First-principles data

Formula	Symmetry	Case	Functional	Near-Fermi-level density of states (DOS, window half-width ≈ 0.2 eV) [states/eV per atom]
Rh₄Pt₅Zn(101) surface	P4/mmm	10.8 Å thick film	r²SCAN	1.421
Ca₂Rh₆B	Fm3̄m	-	LDA	0.728
VPtGa(110) surface	I4mm	9.8 Å thick film	GGA-PBEsol	0.745
TaVMo	-	(100) film, about 8 Å thick (on the ordered crystal's own axes)	HSE	0.584